Within r²SCAN molecular dynamics, one impact of a neutral 25 eV Ar atom on a-SiO2 with an areal Si-CH3 density of 4.1 per nm² (normal incidence, impact parameter 1.54 Å to O (3.2 Å below the top) and 1.40 Å to another O (5.8 Å below the top), slab at 0 K, depths below the host's highest atom, negative above it) (remark: the total energy wasn't well conserved; one trajectory, not a mean; a learned potential made the glass) is found to have a projectile's kinetic energy 1.2 fs into the simulation of 25.02 eV, a projectile's kinetic energy 7.1 fs into the simulation of 25.02 eV, a projectile's kinetic energy 13 fs into the simulation of 25.02 eV, a projectile's kinetic energy 18.9 fs into the simulation of 25.03 eV, a projectile's kinetic energy 24.8 fs into the simulation of 25.04 eV and a projectile's kinetic energy 30.7 fs into the simulation of 24.83 eV.